Calculated properties

## HgZn$_{2}$CdSe$_{4}$ (I$\bar{4}$, no. 82)
GLLB-SC results
hole mass (harmonic mean over directions): 0.182 m_e

## Ga$_{2}$Al$_{3}$P$_{2}$As$_{3}$ (Cm, no. 8)
SevenNet-0 (machine-learned potential) results
remark: without LO-TO splitting
highest zone-center phonon: 386 cm-1

## Pt$_{4}$Zr$_{3}$Sb$_{4}$ (I$\bar{4}$2m, no. 121)
DFT-r2SCAN results
lattice constant a: 6.382 Å
lattice constant c: 12.54 Å
density: 10.02 g/cm³
mean distance to the nearest neighbour: 2.714 Å

## BiBaO$_{3}$ (Fm$\bar{3}$m, no. 225)
MACE-MPA-0 (machine-learned potential) results
formation energy: -1.96 eV/atom

## C$_{12}$H$_{12}$N$_{2}$Te$_{2}$ (P$\bar{1}$, no. 2), at 2 GPa
HSE06+D3(BJ) results
remark: doubtful: the cell isn't fully relaxed
electron effective mass: 0.85 m_e

## Ba2SrScTi2O9 (P-3m1)
MACE-MPA-0 (machine-learned potential) results
formation energy: -3.17 eV/atom

## Sn$_{2}$ZnSr (Cmcm, no. 63), on the lattice of SrAuSn2
MS-PBEl results
density of states within about 0.2 eV of the Fermi level: 0.357 states/eV per atom

## GeHfO$_{3}$ (R3m, no. 160)
DFT-r2SCAN results
formation energy: -2.74 eV/atom